Formula; Symmetry; System; measured; Functional; Remark; Result
W3MoO12; Cm; -; -; HSE06@PBE; -; calculated VBM–CBM gap 2.8 eV
Zn3Ni3Ge2; Pmm2; [001]–[010] shear strain: +1.12%; -; LDA+SOC; -; "DOS within ~0.2 eV of EF 0.370 states/eV per atom; strain energy Es 0.246 meV atom⁻¹; shear stress σs 0.577 GPa"
ordered Zr0.5Hf0.5O2; I41/a; -; Zr0.5Hf0.5O2 (alloy): static permittivity = 61 (10 nm film, 1 kHz, zero bias, oxygen-deficient (0.1 s ozone dose), mixed orthorhombic/tetragonal, small-signal capacitance); DFT-PBEsol; -; static dielectric constant ε0 55
GaB2N2P; Cm; -; -; DFT-r2SCAN; doubtful; hole effective mass mh* harmonically averaged over directions 0.474 m_0